Simulation summary

PBEsol gives titanium-doped ZrO2, monoclinic P21/c polymorph, 6.25% cation-site doping (ε_xx = ε_yy = +1% referred to the polar phase's (001) plane, this phase's own lowest-energy orientation, one SQS realization, Zr30Ti2O64) (remark: not checked against measurements) a smallest of the three pseudocubic lattice parameters of 5.080 Å, an intermediate pseudo-cubic cell parameter of 5.228 Å and a pseudocubic long-axis length of 5.301 Å.
r²SCAN predicts that an O atom (bonded to 3 In and 1 Zn; 3.50 Å from the defect) at an O vacancy (charge 0; the missing O was bonded to 1 In and 2 Ga; nearest metals Ga at 1.4 Å, In at 1.9 Å, Ga at 2.0 Å, In at 3.5 Å and In at 3.6 Å) in amorphous In-Ga-Zn oxide (In:Ga:Zn = 4:1:1) (remark: not checked against measurements; a learned potential made the glass; with the core hole its sign may differ) has an initial-state oxygen 1s core-electron binding energy minus its mean value in the film without defects of 0.87 eV and an initial-state contribution to the O 1s binding energy shift, referenced to the same atom with no defect present of -0.03 eV.
r2SCAN+rVV10//rev-vdW-DF2 gives the reaction Ti(C2H5)CpCl2* + H* → TiCpCl2* + C2H6* on Al-terminated Al3Ti(110) (remark: this method puts whole depositions too far uphill; a bond is so stretched that an adsorbate may be little more than its pieces; may include the slab's own magnetism) an energy change of the surface reaction, each species adsorbed on its own of -1.39 eV.
r2SCAN+rVV10 gives wurtzite AlN with Be on 4.17% of the cation sites and Zr on 4.17% of the cation sites (stress-free, one quasi-random Al44Be2Zr2N48 cell, single domain) (remark: not checked against measurements) an elastic tensor component C11 of 385 GPa, an elastic tensor component C12 of 140 GPa, an elastic tensor component C13 of 114 GPa, an elastic tensor component C33 of 353 GPa and an elastic tensor component C44 of 116 GPa.